Simulation summary

Compound & Space group & Method & Plasma frequency [eV] & Rms Fermi velocity [×10⁵ m/s] & Resistivity times mean free path [×10⁻¹⁶ Ω m²] & Lowest plasma frequency [eV] & Highest plasma frequency [eV] & Resistivity times mean free path along best axis [×10⁻¹⁶ Ω m²] \\
\hline
Y-Zn-Sn compound Y2ZnSn & P21/m & DFT (r2SCAN) & 2.78 & 3.39 & 22.9 & 2.34 & 2.99 & 20.1 \\
Ca3Zn2Si4 & C2/m & DFT (r2SCAN) & 2.74 & 5.02 & 38.3 & 1.27 & 3.79 & 22.6 \\
Mg-Pd-Al compound MgPdAl & Imma & DFT (r2SCAN) & 5.35 & 8.11 & 15.2 & 4.30 & 6.51 & 11.0 \\
CeMo2Si2C & P4/mmm & DFT (r2SCAN) & 2.66 & 3.07 & 23.3 & 2.63 & 2.67 & 22.7 \\
Sc6SiTe5 & C2/m & DFT (r2SCAN) & 2.62 & 3.21 & 24.8 & 2.42 & 2.83 & 21.3 \\
Ni-Rh-Pt compound Ni2RhPt3 & Cmmm & DFT (r2SCAN) & 5.50 & 3.93 & 7.62 & 5.27 & 5.77 & 7.33 \\
Ti-Pd-Au compound Ti4Pd4Au & I4/mmm & DFT (r2SCAN) & 2.76 & 2.23 & 16.4 & 2.70 & 2.78 & 15.9 \\
Y6PdAs2Se3 & C2/m & DFT (r2SCAN) & 2.44 & 3.36 & 30.4 & 1.92 & 2.83 & 25.4 \\